6-atom Sb nucleus on H-terminated Si(111) (1 H per top Si), putative global minimum, unreacted with the surface by HSE06+D3(BJ)//r2SCAN+rVV10 (remark: the same calculation in r2SCAN+rVV10 missed its lab check; rests on an intact structure that is metastable against reacting with the surface) -> Eb = [n E_adatom/slab − E_cluster/slab − (n − 1) E_slab]/n 2.16 eV, mean adsorption energy per atom relative to free atoms (positive = exothermic) 2.45 eV, fragmentation energy into adsorbed clusters of 4 and 2 atoms 1.67 eV
cluster of 2 copper atoms on the (101) face of α-cristobalite SiO2 bearing 4.9 silicon-hydrogen bonds per square nanometer, putative global minimum, unreacted with the surface by r2SCAN+rVV10 (remark: this method missed its lab check) -> Eb = [n E_adatom/slab − E_cluster/slab − (n − 1) E_slab]/n 1.32 eV, energy required to detach a single atom from the cluster onto the bare surface as an isolated adatom 2.64 eV, E_f/atom, referenced to the bulk metal 2.46 eV, mean adsorption energy per atom relative to free atoms (positive = exothermic) 1.67 eV